## [Zn(C$_2$H$_4$NO$_2$)$_3$]− in water, distorted octahedral, singlet, ligand bound by 3 amine N and 3 carboxyl O; ligand, in any protonation state: glycinate
ωB97M-V/SMD//B3LYP-D4 with no outer waters results
E$_{HOMO}$: -9.395 eV
LUMO energy (may be a diffuse state): 0.786 eV
implicit solvation energy: -377.2 kJ mol⁻¹
electric dipole moment μ (centre-of-mass origin): 13.57 D

## the reaction Rh(cod)* → Rh(cyclo[CCH2CH2CHCHCH2CH2CH])* + H* on Rh(100), cod: 1,5-cyclooctadiene
harmonic transition-state theory on optB88-vdW//rev-vdW-DF2 results
remark: the same calculation in rev-vdW-DF2 missed its lab check on barriers
200 °C forward rate constant, log10(k/s⁻¹): 7.9
300 °C forward rate constant, log10(k/s⁻¹): 8.6
400 °C forward rate constant, log10(k/s⁻¹): 9.1
log₁₀(k_−1/s⁻¹), reverse step, per site with θ = 1 for each reacting adsorbate, T = 300 °C: 7.5

## a Ga vacancy near the interface of pseudomorphic Al0.25Ga0.75N on GaN(0001), 1.0 Å into the Al0.25Ga0.75N from interface 2, the N face, (000-1), of GaN against Al0.25Ga0.75N, at a site bonded to 4 N
HSE06 hybrid DFT results
remark: one site in one model; the defect moves or rebonds away from this site
total spin magnetisation in charge state +4: 1 μ_B
shortest N-N distance across the vacancy in charge state +4: 1.26 Å
maximum on-site spin moment from Hirshfeld partitioning, on N, charge state +4: 0.75 μ_B

## Co(0001) (clean), band of the Mo-Cl stretch of Cl bonded to Co and Mo (mixed with the symmetric Co-O stretch of O bonded to two Co and Mo; 2 modes per cell) at the reacting site after the step MoO2Cl2 → MoOCl2* + O*, supercell cross-section 0.8 nm²
rev-vdW-DF2 results
remark: not checked against measurements; the product may have lower forms
surface-normal component of the infrared intensity per cell: 4.2 km/mol

## Ge(100)-(2×1) with one SH and one H on each dimer, all SH on the same side of the dimer row, etch step (*Ge)2(*GeH)Ge(SH) + HF(g) + HF(g) → (*Ge)(*GeH)GeF(SH) + *GeH + HF(g) (HF breaking the Ge-Ge back bond, with a second HF as the proton's relay), Ge site with initial Ge–S 2.26 Å and Ge–Ge 2.45/2.46/2.50 Å, 1.28 nm² cell
transition-state theory on rev-vdW-DF2//r²SCAN+rVV10 results
remark: r2SCAN+rVV10 missed its lab check on barriers
log10 k (k in s⁻¹) at 25 °C, starting from the adsorbed state: -8.3
log10 k (k in s⁻¹) at 250 °C, starting from the adsorbed state: 0.8
log10 k (k in s⁻¹) at 600 °C, starting from the adsorbed state: 5.6

## a-In–Ga–Zn–O with cation ratio In:Ga:Zn = 1:2:1, O atom (bonded to 1 In, 1 Ga and 1 Zn; 2.85 Å from the defect) at an O vacancy holding two H (charge +2; as one H on metal and a hydroxyl; the missing O was bonded to 2 In, 1 Ga and 1 Zn; nearest metals Zn at 2.0 Å, In at 2.2 Å, In at 2.3 Å, Ga at 2.5 Å and In at 3.4 Å)
r2SCAN meta-GGA results
remark: not checked against measurements; a learned potential made the glass; without the cell's charged background, about 0.2 eV higher per unit of positive charge; with the core hole its sign may differ
initial-state O 1s core-level binding energy shift relative to the O average in the defect-free film: -0.16 eV
O 1s binding energy shift in the initial-state approximation, relative to the same atom without the defect: 0.30 eV

## InAlP$_2$:Te (space group P-4m2) with Te substituting 1.56% of P, [Te_P] = 3.4×10²⁰ cm⁻³, long-range-ordered alloy, regularly spaced neutral dopants, constrained to the pristine r2SCAN cell, no SO coupling
r2SCAN meta-GGA results
remark: not checked against measurements
ΔE of the lowest split CBM level (doped minus undoped): -0.091 eV
spectral weight of the lowest level formed by splitting of the conduction band edge E$_c$: 47 %
shift with doping of the next-to-lowest level of the split conduction band minimum (CBM): 0.008 eV
spectral weight of the second-lowest CBM-derived level: 50 %

## baddeleyite (zirconium(IV) oxide), Nb-Hf pair (NbZr–HfZr), charge -1, spin 1, about C1 symmetry, nucleus: Zr with 7 O at 2.07 to 2.26 Å, 3.43 Å from the atom with the most spin
HSE06 hybrid DFT results
remark: hardly checked against measurements for such a metal; the isotropic part is numerically unsure by about 3 MHz; the isotropic part lacks core polarization
⁹¹Zr isotropic hyperfine coupling constant: -3.46 MHz

## 4H-carborundum, vanadium-on-Si substitution, 4H polytype, charge -1, spin 1, on the quasi-cubic site of Si, about C3v symmetry, nucleus: Si with 4 C at 1.85 to 1.91 Å, 3.05 Å from the atom with the most spin, mean of 3 alike
PBEsol on HSE06 geometries results
remark: the isotropic part lacks core polarization
isotropic hyperfine constant a(²⁹Si): -22.8 MHz
silicon-29 dipolar hyperfine coupling constant (A∥ − A$_{iso}$)/2: -0.70 MHz

## bixbyite diindium trioxide (Ia$\bar{3}$), Be-on-In substitution (BeIn), charge +1, spin 1, on the In site with 6 O at a mean 2.19 Å, about C1 symmetry, nucleus: O with 4 In at 2.16 to 2.29 Å, 2.62 Å from the atom with the most spin
r²SCAN on HSE06 geometries results
remark: a lower, rearranged state exists; in a test radical the isotropic part was over 25% off the all-electron value
isotropic ¹⁷O HFCC: -11.5 MHz
anisotropic ¹⁷O hyperfine coupling constant b (A∥ = a + 2b): -11.6 MHz

## bilayer of GaSe-type Ga2SSe (S-Ga-Ga-Se from the bottom) on PtSe2 sliding from AbC AbbA to AbC BccB stacking, stacking listed bottom to top, anions in uppercase, layers strained to a common in-plane lattice constant
rev-vdW-DF2 results
remark: not checked against measurements
lattice constant: 3.702 Å
change in the electrostatic potential offset (upper vacuum plateau minus lower): -79.9 mV
switchable 2D sheet polarization (half the size of the change in dipole per area normal to the plane): 0.354 pC/m

## iridium(IV) oxide (P4$_2$/mnm), Be diffusing by the vacancy mechanism, occupying the Ir lattice site, associated with a missing Ir atom
RPBE on r²SCAN geometries results
remark: the same calculation in r2SCAN missed its lab check; a structure wasn't relaxed in its final electronic state; a lower path may be missing
Q at fixed vacancy concentration: 3.20 eV